According to DFT-PBEsol, a neutral vacancy on the N sublattice (V_N) (site 1 of 5) in In3Al3N5P [Cm] (36-atom cell, from the pure elements) has a formation energy of 2.55 eV.
At the PBEsol+SOC level, La at the Y position (La_Y) in Y3Sc2Sb3 [P6_3/mcm] (16.7% La) shows a density of states within about 0.4 eV of the Fermi level of 0.897 states/eV per atom.
According to EAM (force field), the Ti6Co5Cu (001) surface [Immm] (18.8 Å film) has a surface energy of 1.71 J/m2.
According to DFT (LDA), a neutral vacancy on the Cl sublattice (V_Cl) in Ba4As2ClI [P2/m] (32-atom cell) (remark: doubtful: a missing or small moment may come from starting with too little spin, or none) has a net spin moment of the cell of 0.000 μB and a largest spin moment on one atom of 0.000 μB.
According to DFT-r2SCAN, BaIrNiSi2 [I-4m2] has a lattice constant a of 3.968 Å, a lattice constant c of 12.79 Å, a density of 7.327 g/cm³, a mean distance to the nearest neighbour of 2.549 Å and a shortest distance between two atoms of 2.327 Å.
At the DFT-PBEsol level, the CsAuTeSe2 (001) surface [C2/c] (14.5 Å film) shows an electron affinity of 3.52 eV.
According to OFR2, Y3AlN [Pm-3m] has a density of states within about 0.4 eV of the Fermi level of 0.394 states/eV per atom.
At the DFT-PBEsol level, Ac2Cd2AsPO2 [Imma] shows a formation energy of -1.84 eV/atom.